Task: estimate the DFT-r2SCAN result for tetragonal barium zinc fluoride (BaZnF$_{4}$) (space group #88).
Answer: density 4.64 g/cm³, energy above competing phases 47 meV/atom and cohesive energy 4.53 eV/atom

Q: What does DFT-r2SCAN give for orthorhombic chromium aluminum boride (CrAlB) (space group #63) (NSP calculation)?
A: The density is 4.91 g/cm³, the cohesive energy is 4.75 eV/atom and the states at Fermi level is 0.27 per eV per atom.

Task: estimate the DFT-r2SCAN result for SnTaSeS (space group P3m1).
Answer: density 7.64 g/cm³, energy above competing phases 21 meV/atom, cohesive energy 4.98 eV/atom and states at Fermi level 0.26 per eV per atom

Q: What does r2SCAN+rVV10 give for KWO2N (space group P4mm)?
A: The density is 6.78 g/cm³ and the cohesive energy is 5.72 eV/atom.